First-principles data

HSE06 (partly with r2SCAN force constants) + T-matrix and Boltzmann transport run on C in Fd-3m, interstitial Cl, charge +1, no free-carrier scattering, 1e20 defects/cm³, 300 K, relaxation-time approximation (remark: the same calculation in r2SCAN missed its lab check on dopants that give free carriers; from a small supercell, whose images affect the defect strongly) finished: frequency below which phonons carry 50% of the heat = 4.4 THz, MFP at the 50% point of the phonon thermal conductivity accumulation function = 2300 nm
r2SCAN + T-matrix and Boltzmann transport run on zinc blende BP, Sn incorporated on the B sublattice (SnB), defect charge +1, conc. 1E20 cm-3, temp. 300 K, relaxation-time approx., w/o free-carrier scattering (remark: this method missed its lab check on dopants that give free carriers) finished: frequency below which phonons carry 50% of the heat = 6.1 THz, MFP at the 50% point of the phonon thermal conductivity accumulation function = 87 nm
PBEsol (partly with r2SCAN force constants) + T-matrix and Boltzmann transport run on zinc blende BAs, Hf incorporated on the B sublattice (HfB), defect charge +1, Hf in a relaxed off-site position, scattering by free carriers excluded, 1e20 defects per cm³, at 300 K within the RTA (remark: the same calculation in r2SCAN missed its lab check on dopants that give free carriers; from a small supercell, whose images affect the defect strongly) finished: frequency below which phonons carry 50% of the heat = 1.5 THz, MFP at the 50% point of the phonon thermal conductivity accumulation function = 670 nm
r2SCAN + T-matrix and Boltzmann transport run on zinc blende InAs, B incorporated on the As sublattice (BAs), defect charge -2, conc. 1E20 cm-3, temp. 300 K, relaxation-time approx., w/o free-carrier scattering (remark: this method missed its lab check on dopants that give free carriers; the defect's scattering is probably a little low; the host's gap nearly or wholly closes in this functional) finished: frequency below which phonons carry 50% of the heat = 0.98 THz, MFP at the 50% point of the phonon thermal conductivity accumulation function = 390 nm